Calculated properties

A Zr–Ti defect pair (Zr_Hf–Ti_Hf) in HfO2 [Pca21] (charge -1, spin 1/2, about C1 symmetry, nucleus: O with 1 Ti at 2.03 Å, 1 Hf at 2.11 Å and 1 Zr at 2.11 Å, 2.03 Å from the atom with the most spin) was studied in PBEsol on HSE06 geometries (remark: the electron may be partly the host's own), where its ¹⁷O hyperfine coupling (Axx + Ayy + Azz)/3 equals 5.00 MHz, its electron–nuclear dipolar coupling constant T for ¹⁷O (A∥ = A_iso + 2T) equals -0.94 MHz, its ¹⁷O quadrupolar coupling constant CQ equals 1.60 MHz and its spin density integrated over the atom's Voronoi cell equals 0.012 electrons.